Calculated properties

- Mg2CuAl [Amm2]: PET-OMAD-S (machine-learned potential) heat of formation -0.04 eV atom⁻¹
- LiYSSe [R3m]: PET-OMat-S (machine-learned potential) heat of formation -1.79 eV atom⁻¹